First-principles data

Na2Ni3F8 (C2/m) by r2SCAN+U → volume magnetization μ_0M 0.43 T
TlLa(SeO3)2 (C2/c) by r2SCAN shifted to the HSE06 gap → long-wavelength limit of the optical refractive index n_∞ 1.92, ion-clamped dielectric constant 3.69, index of refraction at 589 nm 1.96, zero-frequency electronic birefringence Δn(0) 0.122, Δn(589 nm) 0.132, Abbe number 31
C6H22B10Ge2 (P2/c) by r2SCAN+rVV10 → average QTAIM charge of Ge 1.17 e, average QTAIM charge of B 0.84 e, average QTAIM charge of C -0.87 e, average QTAIM charge of H -0.25 e
oxammite ((NH4)2C2O4·H2O) by r2SCAN+rVV10 → C11 61.1 GPa, C12 30.0 GPa, C13 19.7 GPa, C22 70.2 GPa, C23 27.9 GPa, C33 29.0 GPa